DFT results

formula, symmetry, expt., functional, result
Rh2TlIn, "Fm-3m, #225", -, r2SCAN meta-GGA, density 12.79 g/cm3; ΔE vs. competing phases 68 meV atom⁻¹; cohesive energy (E_coh) 4.04 eV per atom; density of states at the Fermi level 0.74 per eV per atom
Zr2CH2, "P-3m1, #164", -, r²SCAN+rVV10, density 6.13 g/cm3; ΔE vs. competing phases -126 meV atom⁻¹; cohesive energy (E_coh) 5.80 eV per atom; density of states at the Fermi level 0.13 per eV per atom
Li2CuVO4, I-42m, -, r²SCAN+rVV10, density 3.77 g/cm3; ΔE vs. competing phases 22 meV atom⁻¹; cohesive energy (E_coh) 5.13 eV per atom
Te6O11Cl2, "P2_1, #4", Te6O11Cl2 (Cmcm): density = 5.52 g/cm³ (X-ray density), r²SCAN+D4, density 5.19 g/cm3; ΔE vs. competing phases 38 meV atom⁻¹
BiSeI, Pmmn, "BiSeI (Pnma): density = 7.16 g/cm³ (298 K, X-ray)", r²SCAN+rVV10, density 6.39 g/cm3; ΔE vs. competing phases 45 meV atom⁻¹; cohesive energy (E_coh) 2.68 eV per atom
KPdTlP2, "Cmcm, #63", -, r²SCAN+rVV10, density 5.53 g/cm3; cohesive energy (E_coh) 3.33 eV per atom
BaTeO3, "R3m, #160", -, r2SCAN meta-GGA, density 5.61 g/cm3; ΔE vs. competing phases 108 meV atom⁻¹; cohesive energy (E_coh) 4.56 eV per atom
LiTaB4, "P6/mmm, #191", -, r2SCAN meta-GGA, density 6.94 g/cm3; ΔE vs. competing phases 25 meV atom⁻¹; cohesive energy (E_coh) 6.25 eV per atom; density of states at the Fermi level 0.10 per eV per atom
LiHo(CO3)2, "R-3, #148", -, r2SCAN meta-GGA, density 4.60 g/cm3; ΔE vs. competing phases 17 meV atom⁻¹
LaOs2Ge7, "Cmmm, #65", -, r2SCAN meta-GGA, density 8.43 g/cm3; cohesive energy (E_coh) 4.88 eV per atom; density of states at the Fermi level 0.534 per eV per atom
As2P2S4, "C2/c, #15", -, r2SCAN meta-GGA, density 2.67 g/cm3; ΔE vs. competing phases 28 meV atom⁻¹
YRe2SiC, Cmcm, -, r2SCAN meta-GGA, density 10.74 g/cm3; ΔE vs. competing phases -29 meV atom⁻¹; cohesive energy (E_coh) 6.84 eV per atom; density of states at the Fermi level 0.43 per eV per atom
inverse perovskite La3SnN, -, -, r2SCAN meta-GGA, density 6.83 g/cm3; cohesive energy (E_coh) 5.11 eV per atom; density of states at the Fermi level 0.63 per eV per atom
SrSn2GeSe4, "Pm, #6", -, r²SCAN+rVV10, density 5.65 g/cm3; cohesive energy (E_coh) 3.80 eV per atom
NaPdH2, "P4/mmm, #123", -, DFT (PBEsol), density 5.10 g/cm3; density of states at the Fermi level 0.13 per eV per atom
Sc2TcZn, "Fm-3m, #225", -, r2SCAN meta-GGA, density 6.03 g/cm3; ΔE vs. competing phases 40 meV atom⁻¹; cohesive energy (E_coh) 4.26 eV per atom; density of states at the Fermi level 0.80 per eV per atom